We ran r2SCAN on the a-ZrO$_{2}$/largely disordered Ni$_{3}$Ba interface, with 4.5 O/nm² at the interface (remark: a learned potential made the glass) and found that its work function of the parted electrode is 2.578 eV.
When the a-HfO$_{2}$/crystalline Ni interface is calculated with r2SCAN (remark: a learned potential made the glass), the work function of the parted electrode is 4.803 eV and the unrelaxed work of separation is 1.398 J/m².